Simulation summary

Formula, Symmetry, Functional, Remark, Energy of mixing from Sc3InN4 and Sc3AlN4 in the R-3m structure [meV/atom]
Sc9AlIn2N12, C2/m, DFT-r2SCAN, doubtful: it includes the strain energy of another functional's geometry, 12.03